DFT results

When a 2D sheet of ordered AlTe₀.₅Se₀.₅ is calculated with PBEsol, the mixing enthalpy ΔH_mix with respect to AlTe and AlSe in the same 2D structure is 12.06 meV atom⁻¹.